{"formula": "BeB2O4", "sg": "R-3", "case": "(21-31) surface", "xc": "r2SCAN", "surface energy [J/m^2]": 1.5}
{"formula": "LiFe2Mo3N6", "sg": "Cmcm, no. 63", "case": "(010) slab", "xc": "PBEsol", "surface energy [J/m^2]": 2.4}
{"formula": "Na7VO6", "sg": "Pna2_1, no. 33", "case": "(201) slab", "xc": "r2SCAN", "surface energy [J/m^2]": 0.5}
{"formula": "Na3Cd4VS8", "sg": "P-4, no. 81", "case": "(113) slab", "xc": "r²SCAN+rVV10", "surface energy [J/m^2]": 0.5}
{"formula": "Y2BeSi3", "sg": "P6/mmm, no. 191", "case": "(11-21) slab", "xc": "r2SCAN", "surface energy [J/m^2]": 1.2}
{"formula": "FeRh3Bi12", "sg": "R-3, no. 148", "case": "(11-20) slab, NSP calculation", "xc": "LDA", "surface energy [J/m^2]": 0.8}
{"formula": "VMn3C", "sg": "Pm-3m", "case": "(310) surface", "xc": "r2SCAN", "surface energy [J/m^2]": 1.9}
{"formula": "Gd2Ni2O5", "sg": "P4/mmm", "case": "(102) surface", "xc": "r²SCAN+U", "remark": "perhaps lowered by a distortion", "surface energy [J/m^2]": 0.7}
{"formula": "Co3NiAlSi3", "sg": "P1", "case": "(101) surface, no spin", "xc": "r2SCAN", "surface energy [J/m^2]": 2.3}
{"formula": "SrCaFeNbO6", "sg": "Cc, no. 9", "case": "(112) slab", "xc": "r2SCAN", "surface energy [J/m^2]": 1.2}
{"formula": "tetragonal Fe2B", "sg": "I4/mcm, no. 140", "case": "(310) slab", "xc": "r2SCAN", "surface energy [J/m^2]": 3.0}
{"formula": "CaScO2", "sg": "R-3m, no. 166", "case": "(01-12) slab", "xc": "r2SCAN", "surface energy [J/m^2]": 0.8}
{"formula": "Sc3Co4Pd2In2Sn", "sg": "Immm, no. 71", "case": "(100) slab", "xc": "r2SCAN", "surface energy [J/m^2]": 1.5}
{"formula": "Ga2Si2O7", "sg": "C2/m, no. 12", "case": "(110) slab", "xc": "r2SCAN", "surface energy [J/m^2]": 0.7}
{"formula": "Cu3AlTe4", "sg": "I-42m, no. 121", "case": "(114) slab", "xc": "r²SCAN+rVV10", "surface energy [J/m^2]": 0.6}
{"formula": "MgB12H9", "sg": "C2/m, no. 12", "case": "(11-1) slab", "xc": "r2SCAN", "remark": "may be polar", "surface energy [J/m^2]": 0.7}
{"formula": "Fe3ReO8", "sg": "P1, no. 1", "case": "(010) slab", "xc": "r2SCAN", "remark": "may be polar", "surface energy [J/m^2]": 0.4}
{"formula": "Nb2Fe", "sg": "I4/mmm, no. 139", "case": "(102) slab", "xc": "PBEsol", "surface energy [J/m^2]": 2.5}
{"formula": "CuPN2", "sg": "I-42d", "case": "(213) surface", "xc": "r2SCAN", "remark": "may be polar", "surface energy [J/m^2]": 1.6}
{"formula": "BiInO3", "sg": "R3c", "case": "(02-21) surface", "xc": "r2SCAN", "surface energy [J/m^2]": 0.9}
{"formula": "Mn4Co4Ni", "sg": "P-3m1", "case": "(0001) surface", "xc": "r2SCAN", "surface energy [J/m^2]": 1.9}
{"formula": "Nb4GaC3", "sg": "P6_3/mmc, no. 194", "case": "(0001) slab", "xc": "r2SCAN", "surface energy [J/m^2]": 2.3}
{"formula": "Fe5Co2Al7", "sg": "P2/m, no. 10", "case": "(102) slab", "xc": "r2SCAN", "surface energy [J/m^2]": 2.4}
{"formula": "Co2AlSi2", "sg": "P3m1, no. 156", "case": "(01-12) slab, NSP calculation", "xc": "r2SCAN", "surface energy [J/m^2]": 2.1}
{"formula": "ScZr2NbFe8", "sg": "R3m, no. 160", "case": "(01-18) slab", "xc": "r²SCAN+rVV10", "surface energy [J/m^2]": 2.8}
{"formula": "Ni2Pd7Sb", "sg": "C2/m", "case": "(001) surface", "xc": "r2SCAN", "surface energy [J/m^2]": 1.2}
{"formula": "TaNb4Fe4As4", "sg": "I4/m, no. 87", "case": "(001) slab", "xc": "r2SCAN", "surface energy [J/m^2]": 1.9}
{"formula": "Y2Rh3AuHg2", "sg": "Pmmm", "case": "(100) surface", "xc": "r²SCAN+rVV10", "surface energy [J/m^2]": 1.6}
{"formula": "Tc3Mn4Os", "sg": "Pm", "case": "(20-1) surface", "xc": "r2SCAN", "surface energy [J/m^2]": 2.4}
{"formula": "ZrTiCr2Ge2", "sg": "Pmn2_1, no. 31", "case": "(011) slab", "xc": "r2SCAN", "surface energy [J/m^2]": 1.9}
{"formula": "LiMnO2", "sg": "I-42d, no. 122", "case": "(100) slab", "xc": "r2SCAN", "remark": "perhaps lowered by a distortion", "surface energy [J/m^2]": 0.5}
{"formula": "VCrMn4Co6B6", "sg": "Pm, no. 6", "case": "(30-1) slab", "xc": "r2SCAN", "surface energy [J/m^2]": 3.1}